Compound  Space group  System  Theory  Remark  Surface formation energy [J m-2]
InAl3As4  P3m1  (11-20)-oriented surface, 8.2 Å film  DFT-LDA  doubtful: it includes the strain energy of another functional's geometry  0.7
PtNi4CuAl4  Amm2  (010)-oriented surface, 7.6 Å film  BEEF-vdW  doubtful: it includes the strain energy of another functional's geometry  1.7
Rb2TeO2F4  C2/m  (110)-oriented surface, 10.4 Å film  HISS  doubtful: it includes the strain energy of another functional's geometry  0.2
Ti4RuCoCu2  P4mm  (110)-oriented surface, 4.3 Å film  PET-OMat-S (machine-learned potential)  -  1.7
Cu2InSeS2  Cc  (010)-oriented surface, 5.8 Å film  hybrid DFT (HSE06)  doubtful: it includes the strain energy of another functional's geometry  0.5
Nb4BSi  P4/mcc  (101)-oriented surface, 7.6 Å film  DFT (r2SCAN)  -  2.8
Ta5W2  R-3m  (0001)-oriented surface, 13.0 Å film  HISS  doubtful: it includes the strain energy of another functional's geometry  3.8
YWN3  Ama2  (100)-oriented surface, 5.6 Å film  TM  doubtful: it includes the strain energy of another functional's geometry  1.6
Ta7Mo  R-3m  (11-20)-oriented surface, 9.2 Å film  EAM (force field)  -  2.0
HfZr2Rh2NiAl3  Amm2  (010) surface, 18.2 Å film  MACE-MPA-0 (machine-learned potential)  -  1.8
Ru3CuAl8  Immm  (010)-oriented surface, 12.5 Å film  hybrid DFT (HSE06)  doubtful: it includes the strain energy of another functional's geometry  1.6
CaLaZnIn  F-43m  (110) surface, 8.0 Å film  PET-OMAD-S (machine-learned potential)  -  0.7
La3BiS2  P-3m1  (11-20) surface, 4.3 Å film  r2SCAN+SOC  doubtful: it includes the strain energy of another functional's geometry  0.9
Cu5Sn  Cmmm  (100)-oriented surface, 5.7 Å film  r2SCAN+SOC  doubtful: it includes the strain energy of another functional's geometry  1.3
CaNiCN  P4/nmm  (100)-oriented surface, 10.3 Å film  r2SCAN+rVV10  -  1.8
Hf2TiCrC4  C2/m  (010)-oriented surface, 7.8 Å film  MACE-MPA-0 (machine-learned potential)  -  2.8
SrIn2SnO6  R-3  (11-20)-oriented surface, 11.1 Å film  HISS+SOC  doubtful: it includes the strain energy of another functional's geometry  1.1
CsKAgSb  Ama2  (110) surface, 7.7 Å film  hybrid DFT (HSE06)  doubtful: it includes the strain energy of another functional's geometry  0.4
Cd3Hg2S4Se  I-4m2  (100)-oriented surface, 6.3 Å film  PET-MAD-S 1.6+D3(BJ) (machine-learned potential)  -  0.5
Ga4AlPSb4  R3m  (11-20)-oriented surface, 4.2 Å film  PET-OMAD-S (machine-learned potential)  -  0.5
Hf3Cu  P4/mmm  (110)-oriented surface, 6.6 Å film  rev-vdW-DF2  doubtful: it includes the strain energy of another functional's geometry  2.0
LaNi2SnP  P4/nmm  (100)-oriented surface, 6.4 Å film  DFT (r2SCAN)  -  1.1
ZrTiC2  R-3m  (11-20)-oriented surface, 4.8 Å film  DFT (PBEsol)  -  3.6
La2YIn3Te6  C2/m  (010)-oriented surface, 20.0 Å film  hybrid DFT (HSE06)  -  0.5
Mg7In2  P-31m  (10-11)-oriented surface, 8.1 Å film  WC  -  0.8
MgLaIr2Ge2  P-3m1  (10-10)-oriented surface, 15.0 Å film  hybrid DFT (HSE06)  doubtful: it includes the strain energy of another functional's geometry  1.5
Ga2Al2AsSb3  Cm  (010)-oriented surface, 6.4 Å film  hybrid DFT (HSE06)  -  0.6
La2TaN3O  Immm  (100) surface, 5.9 Å film  r2SCAN+rVV10  -  1.8
NpTe (neptunium monotelluride)  Fm-3m  (110)-oriented surface, 8.6 Å film  DFT (PBEsol)  -  1.0
SrAu2SiSe4  I222  (100)-oriented surface, 6.6 Å film  DFT (PBEsol)  -  0.3
Li4BaBi2  R-3m  (10-10)-oriented surface, 5.6 Å film  DFT-LDA  doubtful: it includes the strain energy of another functional's geometry  0.6
NiAgCu3  R3m  (11-20) surface, 6.5 Å film  PET-OMat-S (machine-learned potential)  -  1.4